Computed values

MgPd₂Pt₅ [I4/mmm]; the bands' velocities (r2SCAN, with PBEsol's spin-orbit correction); plasma energy in r2SCAN: 4.06 eV
Ag3Ga [P-6m2]; r2SCAN; plasma energy in r2SCAN: 7.42 eV; resistivity at 300 K of a square wire 8 nm wide in r2SCAN: 17.7 μΩ cm; phonon-limited resistivity at 77 K by Ziman's formula in r2SCAN: 1.32 μΩ cm; Drude lifetime of the electrons at 300 K in r2SCAN: 13.6 fs; rise of the phonon-limited resistivity with temperature at 300 K in r2SCAN: 0.346 % per K; ratio of the highest to the lowest resistivity by direction in r2SCAN: 1.32
Hf₄N₃ [R3̄m]; r2SCAN; plasma energy in r2SCAN: 4.25 eV; resistivity at 300 K of a square wire 8 nm wide in r2SCAN: 43.6 μΩ cm; phonon-limited resistivity at 77 K by Ziman's formula in r2SCAN: 4.16 μΩ cm; Drude lifetime of the electrons at 300 K in r2SCAN: 7.9 fs; rise of the phonon-limited resistivity with temperature at 300 K in r2SCAN: 0.419 % per K; ratio of the highest to the lowest resistivity by direction in r2SCAN: 1.45
Zr₃HgO [Cmcm]; r2SCAN; plasma energy in r2SCAN: 3.33 eV; resistivity at 300 K of a square wire 8 nm wide in r2SCAN: 35.4 μΩ cm; phonon-limited resistivity at 77 K by Ziman's formula in r2SCAN: 9.36 μΩ cm; Drude lifetime of the electrons at 300 K in r2SCAN: 7.8 fs; rise of the phonon-limited resistivity with temperature at 300 K in r2SCAN: 0.364 % per K; ratio of the highest to the lowest resistivity by direction in r2SCAN: 3.92
Tm4S3 [R-3m]; r2SCAN; plasma energy in r2SCAN: 2.63 eV; resistivity at 300 K of a square wire 8 nm wide in r2SCAN: 79.0 μΩ cm; phonon-limited resistivity at 77 K by Ziman's formula in r2SCAN: 11.83 μΩ cm; Drude lifetime of the electrons at 300 K: 11.4 fs; rise of the phonon-limited resistivity with temperature at 300 K in r2SCAN: 0.355 % per K; ratio of the highest to the lowest resistivity by direction in r2SCAN: 2.21
Mg6Ag5Tl [P4/mmm], spin-orbit: if heavy; the bands' velocities (r2SCAN, with PBEsol's spin-orbit correction); plasma energy in r2SCAN: 7.00 eV
Ta6GaC4 [Cmcm]; r2SCAN; plasma energy in r2SCAN: 3.20 eV; resistivity at 300 K of a square wire 8 nm wide in r2SCAN: 73.6 μΩ cm; phonon-limited resistivity at 77 K by Ziman's formula in r2SCAN: 9.94 μΩ cm; Drude lifetime of the electrons at 300 K in r2SCAN: 7.3 fs; rise of the phonon-limited resistivity with temperature at 300 K: 0.398 % per K; ratio of the highest to the lowest resistivity by direction in r2SCAN: 1.53
Sm₂Pd₃Si₅ [Ibam]; r2SCAN; plasma energy in r2SCAN: 3.51 eV; resistivity at 300 K of a square wire 8 nm wide in r2SCAN: 36.6 μΩ cm; phonon-limited resistivity at 77 K by Ziman's formula in r2SCAN: 3.95 μΩ cm; Drude lifetime of the electrons at 300 K in r2SCAN: 14.0 fs; rise of the phonon-limited resistivity with temperature at 300 K in r2SCAN: 0.380 % per K; ratio of the highest to the lowest resistivity by direction in r2SCAN: 2.30
LuPdGa₂ [Cmcm]; the bands' velocities (r2SCAN, with PBEsol's spin-orbit correction); plasma energy in r2SCAN: 4.67 eV
Ti₅VC₆ [C2/m]; r2SCAN; plasma energy in r2SCAN: 4.28 eV; resistivity at 300 K of a square wire 8 nm wide in r2SCAN: 40.2 μΩ cm; phonon-limited resistivity at 77 K by Ziman's formula in r2SCAN: 1.27 μΩ cm; Drude lifetime of the electrons at 300 K: 12.5 fs; rise of the phonon-limited resistivity with temperature at 300 K in r2SCAN: 0.494 % per K; ratio of the highest to the lowest resistivity by direction in r2SCAN: 1.11
Pt₂In₃ [P3̄m1]; the bands' velocities (r2SCAN, with PBEsol's spin-orbit correction); plasma energy in r2SCAN: 5.16 eV
Sc₆Te₂S [P2₁/c]; r2SCAN; plasma energy in r2SCAN: 1.64 eV; resistivity at 300 K of a square wire 8 nm wide in r2SCAN: 219.3 μΩ cm; phonon-limited resistivity at 77 K by Ziman's formula in r2SCAN: 36.47 μΩ cm; Drude lifetime of the electrons at 300 K: 9.2 fs; rise of the phonon-limited resistivity with temperature at 300 K in r2SCAN: 0.354 % per K; ratio of the highest to the lowest resistivity by direction in r2SCAN: 1.33
Li2Cu5Zn5 [C2/m]; r2SCAN; plasma energy in r2SCAN: 8.06 eV; resistivity at 300 K of a square wire 8 nm wide in r2SCAN: 13.6 μΩ cm; phonon-limited resistivity at 77 K by Ziman's formula in r2SCAN: 1.00 μΩ cm; Drude lifetime of the electrons at 300 K in r2SCAN: 13.1 fs; rise of the phonon-limited resistivity with temperature at 300 K in r2SCAN: 0.361 % per K; ratio of the highest to the lowest resistivity by direction: 1.27
PdSnSe₂ [Pmn2₁]; the bands' velocities (r2SCAN, with PBEsol's spin-orbit correction); plasma energy in r2SCAN: 2.30 eV
LaTc₂Ge₂ [C2/m]; r2SCAN; plasma energy in r2SCAN: 2.31 eV; resistivity at 300 K of a square wire 8 nm wide in r2SCAN: 80.6 μΩ cm; phonon-limited resistivity at 77 K by Ziman's formula in r2SCAN: 13.44 μΩ cm; Drude lifetime of the electrons at 300 K in r2SCAN: 9.9 fs; rise of the phonon-limited resistivity with temperature at 300 K: 0.369 % per K; ratio of the highest to the lowest resistivity by direction in r2SCAN: 6.72
Sr3Cu2Ge3 [Cmcm]; r2SCAN; plasma energy in r2SCAN: 2.53 eV; resistivity at 300 K of a square wire 8 nm wide in r2SCAN: 50.0 μΩ cm; phonon-limited resistivity at 77 K by Ziman's formula in r2SCAN: 16.82 μΩ cm; Drude lifetime of the electrons at 300 K in r2SCAN: 8.8 fs; rise of the phonon-limited resistivity with temperature at 300 K in r2SCAN: 0.349 % per K; ratio of the highest to the lowest resistivity by direction: 7.73
Th₂AsTe [R3̄m], spin-orbit: if heavy; the bands' velocities (r2SCAN, with PBEsol's spin-orbit correction); plasma energy in r2SCAN: 4.12 eV
HfTi₂C₃ [Immm]; the bands' velocities (r2SCAN, with PBEsol's spin-orbit correction); plasma energy in r2SCAN: 3.55 eV
GaSnO₂ [R3̄m]; the bands' velocities (r2SCAN, with PBEsol's spin-orbit correction); plasma energy in r2SCAN: 6.59 eV
CaAg₂Au₄ [I4/mmm]; the bands' velocities (r2SCAN, with PBEsol's spin-orbit correction); plasma energy in r2SCAN: 5.59 eV
TmIr₂P₂ [P4/nmm]; r2SCAN; plasma energy in r2SCAN: 3.84 eV; resistivity at 300 K of a square wire 8 nm wide in r2SCAN: 55.3 μΩ cm; phonon-limited resistivity at 77 K by Ziman's formula in r2SCAN: 6.64 μΩ cm; Drude lifetime of the electrons at 300 K in r2SCAN: 7.9 fs; rise of the phonon-limited resistivity with temperature at 300 K in r2SCAN: 0.374 % per K; ratio of the highest to the lowest resistivity by direction in r2SCAN: 1.76
Ti4ZnN2 [Cmcm]; r2SCAN; plasma energy in r2SCAN: 3.05 eV; resistivity at 300 K of a square wire 8 nm wide in r2SCAN: 28.1 μΩ cm; phonon-limited resistivity at 77 K by Ziman's formula in r2SCAN: 2.44 μΩ cm; Drude lifetime of the electrons at 300 K in r2SCAN: 17.6 fs; rise of the phonon-limited resistivity with temperature at 300 K in r2SCAN: 0.425 % per K; ratio of the highest to the lowest resistivity by direction in r2SCAN: 3.35
In3GeO6 [R-3]; r2SCAN; plasma energy in r2SCAN: 3.54 eV; resistivity at 300 K of a square wire 8 nm wide in r2SCAN: 59.6 μΩ cm; phonon-limited resistivity at 77 K by Ziman's formula in r2SCAN: 1.56 μΩ cm; Drude lifetime of the electrons at 300 K in r2SCAN: 17.6 fs; rise of the phonon-limited resistivity with temperature at 300 K in r2SCAN: 0.462 % per K; ratio of the highest to the lowest resistivity by direction: 1.08
Th2Cu7Al3 [P2/m]; r2SCAN; plasma energy in r2SCAN: 4.05 eV; resistivity at 300 K of a square wire 8 nm wide in r2SCAN: 36.4 μΩ cm; phonon-limited resistivity at 77 K by Ziman's formula in r2SCAN: 4.16 μΩ cm; Drude lifetime of the electrons at 300 K: 12.0 fs; rise of the phonon-limited resistivity with temperature at 300 K in r2SCAN: 0.361 % per K; ratio of the highest to the lowest resistivity by direction in r2SCAN: 1.25
YMgAg [P6̄2m]; r2SCAN; plasma energy in r2SCAN: 3.85 eV; resistivity at 300 K of a square wire 8 nm wide in r2SCAN: 28.0 μΩ cm; phonon-limited resistivity at 77 K by Ziman's formula in r2SCAN: 6.59 μΩ cm; Drude lifetime of the electrons at 300 K in r2SCAN: 9.7 fs; rise of the phonon-limited resistivity with temperature at 300 K in r2SCAN: 0.350 % per K; ratio of the highest to the lowest resistivity by direction: 1.97
ThCu₂In [Fm3̄m]; r2SCAN; plasma energy in r2SCAN: 5.45 eV; resistivity at 300 K of a square wire 8 nm wide in r2SCAN: 35.8 μΩ cm; phonon-limited resistivity at 77 K by Ziman's formula in r2SCAN: 5.29 μΩ cm; Drude lifetime of the electrons at 300 K in r2SCAN: 6.9 fs; rise of the phonon-limited resistivity with temperature at 300 K in r2SCAN: 0.341 % per K; ratio of the highest to the lowest resistivity by direction in r2SCAN: 1.00
Zr₂CuGe₄ [Cmcm]; r2SCAN; plasma energy in r2SCAN: 3.56 eV; resistivity at 300 K of a square wire 8 nm wide in r2SCAN: 41.5 μΩ cm; phonon-limited resistivity at 77 K by Ziman's formula in r2SCAN: 3.70 μΩ cm; Drude lifetime of the electrons at 300 K in r2SCAN: 13.7 fs; rise of the phonon-limited resistivity with temperature at 300 K in r2SCAN: 0.370 % per K; ratio of the highest to the lowest resistivity by direction in r2SCAN: 3.36
ZrNbN [P4/nmm]; r2SCAN; plasma energy in r2SCAN: 4.86 eV; resistivity at 300 K of a square wire 8 nm wide in r2SCAN: 33.3 μΩ cm; phonon-limited resistivity at 77 K by Ziman's formula in r2SCAN: 2.54 μΩ cm; Drude lifetime of the electrons at 300 K in r2SCAN: 8.5 fs; rise of the phonon-limited resistivity with temperature at 300 K: 0.412 % per K; ratio of the highest to the lowest resistivity by direction in r2SCAN: 1.49
Co2Si-type Ni₂Ge; r2SCAN; plasma energy in r2SCAN: 4.17 eV; Drude lifetime of the electrons at 300 K: 12.6 fs; rise of the phonon-limited resistivity with temperature at 300 K: 0.358 % per K; ratio of the highest to the lowest resistivity by direction: 1.17; phonon-limited resistivity at 300 K along the best direction: 21.22 μΩ cm
Sc₅Ge₃ [P6₃/mcm]; r2SCAN; plasma energy in r2SCAN: 1.71 eV; resistivity at 300 K of a square wire 8 nm wide in r2SCAN: 111.2 μΩ cm; phonon-limited resistivity at 77 K by Ziman's formula in r2SCAN: 11.21 μΩ cm; Drude lifetime of the electrons at 300 K in r2SCAN: 19.4 fs; rise of the phonon-limited resistivity with temperature at 300 K: 0.376 % per K; ratio of the highest to the lowest resistivity by direction in r2SCAN: 1.03
LaNi₂Zn₅ [Immm]; r2SCAN; plasma energy in r2SCAN: 5.09 eV; resistivity at 300 K of a square wire 8 nm wide in r2SCAN: 24.8 μΩ cm; phonon-limited resistivity at 77 K by Ziman's formula: 3.92 μΩ cm; Drude lifetime of the electrons at 300 K in r2SCAN: 9.2 fs; rise of the phonon-limited resistivity with temperature at 300 K in r2SCAN: 0.350 % per K; ratio of the highest to the lowest resistivity by direction in r2SCAN: 1.92
Li₃Cu₃Ga₂ [R3m]; r2SCAN; plasma energy in r2SCAN: 7.50 eV; resistivity at 300 K of a square wire 8 nm wide in r2SCAN: 16.7 μΩ cm; phonon-limited resistivity at 77 K by Ziman's formula in r2SCAN: 1.36 μΩ cm; Drude lifetime of the electrons at 300 K in r2SCAN: 10.7 fs; rise of the phonon-limited resistivity with temperature at 300 K in r2SCAN: 0.368 % per K; ratio of the highest to the lowest resistivity by direction in r2SCAN: 1.33